Q: What does r2SCAN+rVV10 with HSE06 band edges give for an I antisite on the O site in laurionite-type barium hydroxide iodide (at the allowed chemical potentials that minimize its formation energy)?
A: The defect formation energy E^f for a mid-gap Fermi level is 3.38 eV.

Q: What does r2SCAN with HSE06 band edges give for a Mg substitutional on In in Ga1 In1 N2 (I4̄2d) (assuming phase equilibrium with the bulk decomposition products)?
A: The defect formation energy E^f for a mid-gap Fermi level is 1.08 eV.

Task: estimate the r2SCAN+rVV10 with HSE06 band edges result for a Ho substitutional on Hf in hafnium tetraiodide (C2/c) (at the allowed chemical potentials that minimize its formation energy) (remark: further charges may be stable).
Answer: defect formation energy E^f for a mid-gap Fermi level 1.25 eV

Task: estimate the r2SCAN with HSE06 band edges result for a Ni substitutional on Cd in Be1 Cd1 Se2 (Pna2₁) (at the allowed chemical potentials that minimize its formation energy) (remark: further charges may be stable).
Answer: defect formation energy E^f for a mid-gap Fermi level 0.61 eV

Task: estimate the r2SCAN with HSE06 band edges result for an Al antisite on the Li site in lithium aluminum nitride (Ia3̄) (at the allowed chemical potentials that minimize its formation energy) (remark: further charges may be stable).
Answer: defect formation energy E^f for a mid-gap Fermi level 0.61 eV

Q: What does r2SCAN with HSE06 band edges give for a Si antisite on the Mg site in orthorhombic magnesium silicon nitride (at the allowed chemical potentials that minimize its formation energy)?
A: The defect formation energy E^f for a mid-gap Fermi level is 1.64 eV.

Q: What does r2SCAN with HSE06 band edges give for a H interstitial in N6 Sc5 Y1 (C2/m) (at the allowed chemical potentials that minimize its formation energy)?
A: The defect formation energy E^f for a mid-gap Fermi level is 0.94 eV.

Task: estimate the r2SCAN with HSE06 band edges result for Ga on Y's site in Y3GaS6 (Cmc21) (site 8b at 0.18 0.4 0.09, in the growth that favours it most).
Answer: defect formation energy E^f for a mid-gap Fermi level 1.16 eV

Q: What does r2SCAN with HSE06 band edges give for a N substitutional on S in Cd1 Cu2 S2 Se2 Si1 (C2) (at the allowed chemical potentials that minimize its formation energy) (remark: further charges may be stable)?
A: The defect formation energy E^f for a mid-gap Fermi level is 2.54 eV.

Q: What does r2SCAN+rVV10 with HSE06 band edges give for a Mg substitutional on Al in wurtzite aluminum antimonide (at the allowed chemical potentials that minimize its formation energy)?
A: The defect formation energy E^f for a mid-gap Fermi level is 0.12 eV.

Task: estimate the r2SCAN with HSE06 band edges result for a substitutional Te dopant in germanium (at the allowed chemical potentials that minimize its formation energy).
Answer: defect formation energy E^f for a mid-gap Fermi level 2.06 eV

Q: What does r2SCAN+rVV10 with HSE06 band edges give for a Zr substitutional on Hf in 1T-hafnium disulfide (at the allowed chemical potentials that minimize its formation energy)?
A: The defect formation energy E^f for a mid-gap Fermi level is 0.04 eV.